{"compound": "Sr2GdRuO6", "space_group": "P21/c", "method": "r2SCAN", "inverse absorption coefficient α⁻¹ at 30.4 nm from time-dependent density functional theory [nm]": 15.5, "inverse absorption coefficient α⁻¹ at 58.4 nm from time-dependent density functional theory [nm]": 11.0, "R(30.4 nm) from TDDFT [%]": 2.13, "R(58.4 nm) from TDDFT [%]": 4.15}
{"compound": "YMnIr", "space_group": "#74", "method": "r2SCAN", "inverse absorption coefficient α⁻¹ at 30.4 nm from time-dependent density functional theory [nm]": 13.8, "inverse absorption coefficient α⁻¹ at 58.4 nm from time-dependent density functional theory [nm]": 11.5, "R(30.4 nm) from TDDFT [%]": 1.92, "R(58.4 nm) from TDDFT [%]": 5.5}
{"compound": "ZnAl8", "space_group": "#139", "method": "r2SCAN", "inverse absorption coefficient α⁻¹ at 30.4 nm from time-dependent density functional theory [nm]": 146.9, "inverse absorption coefficient α⁻¹ at 58.4 nm from time-dependent density functional theory [nm]": 127.1, "R(30.4 nm) from TDDFT [%]": 0.13, "R(58.4 nm) from TDDFT [%]": 3.4}
{"compound": "HfTiCN", "space_group": "#160", "method": "r2SCAN", "inverse absorption coefficient α⁻¹ at 30.4 nm from time-dependent density functional theory [nm]": 9.8, "inverse absorption coefficient α⁻¹ at 58.4 nm from time-dependent density functional theory [nm]": 6.4, "R(30.4 nm) from TDDFT [%]": 1.51, "R(58.4 nm) from TDDFT [%]": 25.5}
{"compound": "monoclinic BaIrO3", "space_group": "C2/m", "method": "r2SCAN", "inverse absorption coefficient α⁻¹ at 30.4 nm from time-dependent density functional theory [nm]": 16.2, "inverse absorption coefficient α⁻¹ at 58.4 nm from time-dependent density functional theory [nm]": 4.8, "R(30.4 nm) from TDDFT [%]": 1.87, "R(58.4 nm) from TDDFT [%]": 16.4}
{"compound": "ZnIrF6", "space_group": "R-3", "method": "r2SCAN", "inverse absorption coefficient α⁻¹ at 30.4 nm from time-dependent density functional theory [nm]": 12.7, "inverse absorption coefficient α⁻¹ at 58.4 nm from time-dependent density functional theory [nm]": 9.6, "R(30.4 nm) from TDDFT [%]": 1.18, "R(58.4 nm) from TDDFT [%]": 5.3}
{"compound": "NiMnFeO4", "space_group": "#74", "method": "r2SCAN", "inverse absorption coefficient α⁻¹ at 30.4 nm from time-dependent density functional theory [nm]": 11.8, "inverse absorption coefficient α⁻¹ at 58.4 nm from time-dependent density functional theory [nm]": 6.6, "R(30.4 nm) from TDDFT [%]": 1.71, "R(58.4 nm) from TDDFT [%]": 13.6}
{"compound": "RuSi2", "space_group": "#64", "method": "r2SCAN", "inverse absorption coefficient α⁻¹ at 30.4 nm from time-dependent density functional theory [nm]": 29.8, "inverse absorption coefficient α⁻¹ at 58.4 nm from time-dependent density functional theory [nm]": 11.7, "R(30.4 nm) from TDDFT [%]": 0.56, "R(58.4 nm) from TDDFT [%]": 29.7}
{"compound": "NiTi4S8", "space_group": "#12", "method": "r2SCAN", "inverse absorption coefficient α⁻¹ at 30.4 nm from time-dependent density functional theory [nm]": 26.1, "inverse absorption coefficient α⁻¹ at 58.4 nm from time-dependent density functional theory [nm]": 10.3, "R(30.4 nm) from TDDFT [%]": 0.23, "R(58.4 nm) from TDDFT [%]": 25.6}
{"compound": "Ti2CN", "space_group": "#123", "method": "r2SCAN", "inverse absorption coefficient α⁻¹ at 30.4 nm from time-dependent density functional theory [nm]": 11.7, "inverse absorption coefficient α⁻¹ at 58.4 nm from time-dependent density functional theory [nm]": 5.6, "R(30.4 nm) from TDDFT [%]": 1.18, "R(58.4 nm) from TDDFT [%]": 21.4}
{"compound": "Cu2HgSiTe3S", "space_group": "Cm", "method": "r2SCAN", "inverse absorption coefficient α⁻¹ at 30.4 nm from time-dependent density functional theory [nm]": 32.7, "inverse absorption coefficient α⁻¹ at 58.4 nm from time-dependent density functional theory [nm]": 24.3, "R(30.4 nm) from TDDFT [%]": 0.18, "R(58.4 nm) from TDDFT [%]": 3.5}
{"compound": "InCr4Se8", "space_group": "#216", "method": "r2SCAN", "inverse absorption coefficient α⁻¹ at 30.4 nm from time-dependent density functional theory [nm]": 104.6, "inverse absorption coefficient α⁻¹ at 58.4 nm from time-dependent density functional theory [nm]": 16.8, "R(30.4 nm) from TDDFT [%]": 0.10, "R(58.4 nm) from TDDFT [%]": 7.8, "absorption length ratio L_abs(30.4 nm)/L_abs(58.4 nm)": 6.2}